When the etch step (*O)SiF3 + F(g) → *O• + SiF4(g) (F• breaking the last Si-O back bond, from the Si side; once the site has reacted with 1 HF) on amorphous SiO2 with 4.1 F/nm² (starting geometry around one Si atom: Si-F bonds of 1.56, 1.56 and 1.57 Å, Si-O bond of 1.60 Å, in a cell of 1.45 nm²) is calculated with r²SCAN+rVV10 (remark: one patch of a glass that a learned potential made; one site of one small amorphous model; the surface is metastable, as it has a lower form), the Bader charge of the reacting O atom at the transition state is -1.46 e, the Bader charge of the reacting Si atom at the transition state is 3.39 e and the Bader charge of the reacting F atom at the transition state is -0.24 e.